{"compound": "hexagonal TaNbN2", "space_group": "P-6, #174", "method": "GGA-PBEsol", "remark": "without LO-TO splitting", "top optical phonon [cm⁻¹]": 678}